DFT results

Within PBEsol, PtNi$_{2}$ (P2/m) ((001) plane strained biaxially by +1%) is found to have a density of states N(E) averaged over approximately E$_{F}$ ± 0.2 eV of 1.622 states/eV per atom, an electron spin polarization in an energy window around E$_{F}$ of -60.68 %, a largest on-site spin moment of 0.748 Bohr magnetons, an energy difference ΔE with respect to the unstrained lattice of 3.252 meV atom⁻¹ and an average in-plane stress (tensile positive) of 4.385 GPa.

SmS (Fm-3m) (uniaxially strained by +1% along [110]) was studied in WC, where its density of states N(E) averaged over approximately E$_{F}$ ± 0.2 eV equals 3.894 states/eV per atom, its average Fermi velocity equals 0.533 10⁵ m/s, its electron spin polarization in an energy window around E$_{F}$ equals 95.60 % and its largest on-site spin moment equals 5.631 Bohr magnetons.

Within r2SCAN, AgSi2 (I4/mcm) is found to have a density of states N(E) averaged over approximately E$_{F}$ ± 0.2 eV of 0.406 states/eV per atom.

Ca$_{2}$AgPb (Amm2) (at the lattice parameters of Ca$_{2}$AgSn) was studied in PBE, where its density of states N(E) averaged over approximately E$_{F}$ ± 0.2 eV equals 0.578 states/eV per atom and its average Fermi velocity equals 4.245 10⁵ m/s.

Within PBE, ZrHfS$_{4}$ (P-6m2) (at the lattice parameters of ZrMoS$_{4}$) (remark: doubtful) is found to have a density of states N(E) averaged over approximately E$_{F}$ ± 0.2 eV of 0.115 states/eV per atom.

Within r2SCAN, NaNi2 (Fd-3m) (remark: doubtful) is found to have a density of states N(E) averaged over approximately E$_{F}$ ± 0.2 eV of 0.684 states/eV per atom, a Hill shear modulus of 46.13 GPa, a Hill-averaged Young's modulus of 116.6 GPa, an elastic tensor component C$_{11}$ of 135.8 GPa, an elastic tensor component C$_{12}$ of 55.71 GPa and an elastic tensor component C$_{44}$ of 50.71 GPa.

B2 ZrCu ((001) plane strained biaxially by -0.75%) was studied in r2SCAN, where its density of states N(E) averaged over approximately E$_{F}$ ± 0.2 eV equals 1.379 states/eV per atom, its average Fermi velocity equals 2.924 10⁵ m/s, its energy difference ΔE with respect to the unstrained lattice equals 0.169 meV atom⁻¹ and its average in-plane stress (tensile positive) equals -0.360 GPa.

Within r2SCAN, Co$_{2}$PtNiSi$_{4}$ (Pm) (uniaxially strained by -2.4% along [010]) is found to have a density of states N(E) averaged over approximately E$_{F}$ ± 0.2 eV of 0.260 states/eV per atom, an energy difference ΔE with respect to the unstrained lattice of 2.873 meV atom⁻¹ and a uniaxial tensile stress (negative in compression) of -2.475 GPa.